We ran r2SCAN+rVV10//rev-vdW-DF2 on the reaction MoH2Cp2(g) + 2 SiH3CH3(g) → MoSi2(s) + CpH(g) + 7/2 C2H2(g) + 11/2 H2(g) (remark: this method missed its lab check, putting depositions too far uphill) and found that its ΔE_rxn (electronic) is 8.41 eV, its free energy change of the reaction at 200 °C, 1 bar of each gas is 3.21 eV, its free energy change of the reaction at 300 °C, 1 bar of each gas is 2.27 eV and its free energy change of the reaction at 400 °C, 1 bar of each gas is 1.33 eV.
We ran G0W0@ωB97X-D3(BJ)//ωB97X-D3(BJ) on gaseous SiH2(NsBu2) (name: (di-sec-butylamido)dihydridosilicon) (remark: not checked against measurements) and found that its ionization energy of occupied level 25, counted from the highest, degenerate levels grouped is 23.2 eV, its ionization energy of occupied level 26, counted from the highest, degenerate levels grouped is 24.3 eV, its ionization energy of occupied level 27, counted from the highest, degenerate levels grouped is 25.3 eV and its ionization energy of occupied level 28, counted from the highest, degenerate levels grouped is 27.8 eV.
When the gas-phase formation of MoCl4F2 and HF from MoCl3F3 and HCl by protonolysis is calculated with PBE0-D3(BJ)//ωB97X-D3(BJ) (remark: the same calculation in ωB97M-V missed its lab check on transition metals' reaction enthalpies), the ΔH of reaction at 298 K is 12.5 kJ mol⁻¹.
We ran ωB97M-V//ωB97X-D3(BJ) on the gas-phase dissociative electron attachment e⁻ + AsH(NEt2)2 → AsH(NEt2)⁻ + NEt2 (remark: not checked against measurements) and found that its thermochemical threshold at 0 K is 1.27 eV.